We ran SevenNet-l3i5 (machine-learned potential) on SrReF$_6$ (R-3) and found that its shear modulus (Hill average) is 8.43 GPa, its Young's modulus (Hill average) is 21.12 GPa, its elastic constant C11 is 25.67 GPa, its elastic constant C12 is 1.87 GPa, its elastic constant C13 is 12.02 GPa and its elastic constant C33 is 29.64 GPa.

We ran PET-MAD-S 1.6 (machine-learned potential) on BeZn$_4$Te$_5$ (I-4) (using the BeCd$_4$Te$_5$ cell parameters) and found that its shear modulus (Hill average) is 22.19 GPa, its Young's modulus (Hill average) is 50.20 GPa, its elastic constant C11 is 49.10 GPa, its elastic constant C12 is 7.74 GPa, its elastic constant C13 is 11.27 GPa and its elastic constant C33 is 45.46 GPa.

We ran EAM (force field) on FeCo$_5$Pd (R3m) and found that its shear modulus (Hill average) is 54.53 GPa, its Young's modulus (Hill average) is 147.6 GPa, its elastic constant C11 is 263.6 GPa, its elastic constant C12 is 127.8 GPa, its elastic constant C13 is 108.0 GPa and its elastic constant C33 is 295.0 GPa.

When RbHgTlCl$_6$ (P312) (using the CsHgTlCl$_6$ cell parameters) is calculated with DFT-r2SCAN, the shear modulus (Hill average) is 3.33 GPa, the Young's modulus (Hill average) is 9.03 GPa, the elastic constant C11 is 21.76 GPa, the elastic constant C12 is 14.28 GPa and the elastic constant C13 is 5.38 GPa.